With HSE06@PBE, we obtain for WMo3S8 (Pmm2) (+2% biaxial strain in the (010) plane, other dimensions held) a computed energy band gap of 1.20 eV. With r²SCAN, we obtain for TiZrPb2O6 (Pmm2) (initial structure: Pm) a computed energy band gap of 2.70 eV. With r²SCAN0, we obtain for ZnCdSeTe (R3m) a computed energy band gap of 2.41 eV. Calculations on SnNbS4 (P-6m2) with rVV10 yield a computed energy band gap of 0.00 eV.